Within TASK on r2SCAN geometries, cubic BN (F-43m) with Si at 1.56% of the N positions and a dopant density of 1.3 × 10²¹ /cm³ (periodic impurity array (q = 0), undoped r2SCAN latt. params., site sym. 3m, w/o SOC) (remark: not checked against measurements; another form is close in energy, and other methods may prefer it) is found to have a theoretical mean energy of the lowest minority-channel dopant-induced gap band relative to the valence-band maximum of 1.81 eV, a theoretical bottom of the lowest in-gap impurity band (minority spin) above the VBM of 1.61 eV, a theoretical top of the lowest minority-spin impurity band in the gap above the valence band edge of 2.04 eV, an electron filling of the lowest-energy minority-spin impurity band in the bandgap of 100 %, a Si weight of the lowest minority-spin impurity band in the band gap of 27 % and a contribution from atoms neighbouring the Si impurity to the lowest-lying minority-spin defect band in the gap of 32 %.